First-principles data

Q: What does HSE give for potassium Kurrol's salt (KPO3)?
A: The calculated least direct gap is 7.02 eV and the calculated band gap with spin-orbit coupling is 7.02 eV.